First-principles data

## HgPtCl6 in C2/m, sheet, 2 layers
r2SCAN+D3(BJ) results
E_vac − E_VBM: 7.04 eV

## FePbO3 in R-3, nanosheet, 2 monolayers
TASK results
E_vac − E_VBM: 3.99 eV

## bismuth telluride in R3m, nanosheet, 3 monolayers
HISS results
remark: doubtful
E_vac − E_VBM: 5.52 eV
experiment: Bi2Te3 (R-3m): ionisation energy 5.3 eV (photoemission threshold)

## MgHgO2 (001) in C2/c, 5.3 Å slab
PBEsol results
E_vac − E_VBM: 5.90 eV

## MgHfAs2, thin (11-20)-oriented layer, roughly 8 angstroms thick, using the ordered phase's crystallographic axes, outermost arsenic atoms replaced by phosphorus
HSE06 results
E_vac − E_VBM: 4.43 eV

## Sn2Ge3SeTe4 (11-20) in R3m, 8.5 Å slab
r²SCAN results
E_vac − E_VBM: 4.84 eV

## Mo2VSe5Te in Cm, nanosheet, layer number N = 1
HSE12s results
remark: doubtful: this k-mesh is coarse for a metal
E_vac − E_VBM: 5.86 eV

## SnGeSe4 in P21/m, nanosheet, layer number N = 1
r2SCAN+D3(BJ) results
E_vac − E_VBM: 6.05 eV

## InGa2AsSb2 in Cm, (010) surface, 6.5 Å film
r²SCAN results
E_vac − E_VBM: 4.89 eV

## InNbO3 in R-3, sheet, 4 layers
rVV10 results
E_vac − E_VBM: 4.40 eV

## magnesium acetylide, thin (110)-oriented layer, thickness of about 14 Å, with substitution of the outermost C by Si
TASK results
E_vac − E_VBM: 5.67 eV

## TaIrO4 in C2/m, (100) surface, 17.8 Å film
PBEsol results
E_vac − E_VBM: 6.22 eV

## In4GaP2As3 in C2, (100) surface, 18.7 Å film
HSE06 results
E_vac − E_VBM: 4.87 eV

## indium phosphide, thin (110)-oriented layer, thickness of about 10 Å, with substitution of the outermost P by N
LDA results
E_vac − E_VBM: 5.08 eV

## Hf3TiSe8 in R-3m, nanosheet, 2 monolayers
HSEsol results
E_vac − E_VBM: 5.92 eV

## HfSHBr, nanosheet
HSEsol results
remark: doubtful
E_vac − E_VBM: 7.23 eV

## SrCrMn2F8 in Cmmm, (100) surface, 7.0 Å film
HSEsol results
remark: not the ground state
E_vac − E_VBM: 5.29 eV

## chalcopyrite copper gallium diselenide (110), 5.9 Å slab
r²SCAN results
E_vac − E_VBM: 5.51 eV

## monoclinic zirconia (110), 7.3 Å slab
r²SCAN results
E_vac − E_VBM: 6.28 eV

## GaAl2BP4 (11-20) in P3m1, 3.7 Å slab
HSE03 results
E_vac − E_VBM: 5.61 eV

## Ge4S2SeTe (010) in P21/m, 9.8 Å slab
mBEEF results
E_vac − E_VBM: 4.93 eV

## WSTe in P63mc, nanosheet, layer number N = 1
r²SCAN results
remark: doubtful
E_vac − E_VBM: 4.44 eV

## Ga2AlSb3 (100) in Cmc21, 6.5 Å slab
PBEsol results
E_vac − E_VBM: 4.97 eV

## β-indium monoselenide, nanosheet, layer number N = 1
HSE06@PBE results
E_vac − E_VBM: 6.38 eV

## RbCuO2 in C2/c, (100) surface, 15.9 Å film
PBEsol results
E_vac − E_VBM: 4.79 eV

## Cs3Au2Br (110) in P4/mmm, 8.9 Å slab
MS1 results
E_vac − E_VBM: 4.16 eV

## Ba2CaS3 (010) in Immm, 12.3 Å slab
PBEsol results
E_vac − E_VBM: 4.27 eV

## CaZnPH (11-20) in P63mc, 9.9 Å slab
PBEsol results
E_vac − E_VBM: 4.07 eV

## tin sesquisulfide, nanosheet
PBEsol+D3(BJ) results
E_vac − E_VBM: 5.58 eV

## MgHg2SSe2 in Cmc21, (010) surface, 10.9 Å film
HSE12s results
E_vac − E_VBM: 6.27 eV

## Rb2NiSb2 (100) in Cmcm, 7.3 Å slab
HSE06 results
E_vac − E_VBM: 2.95 eV

## ZrSe2I2 in C2/m, nanosheet, layer number N = 1
rVV10 results
E_vac − E_VBM: 5.91 eV